DFT results

ZrHfO4 [Pc], Cr_Hf, net spin 2 μB at charge 0 and 3 μB at charge -1; HISS; ΔQ in the one-dimensional configuration coordinate diagram (0/-1) 2.52 amu^½ Å; peak atomic displacement for the 0/-1 charge-state pair 0.25 Å
sinoite (Si2N2O), N_O, net spin 1 μB at charge 0 and 0 μB at charge -1; DD-r²SCAN; ΔQ in the one-dimensional configuration coordinate diagram (0/-1) 1.46 amu^½ Å; peak atomic displacement for the 0/-1 charge-state pair 0.23 Å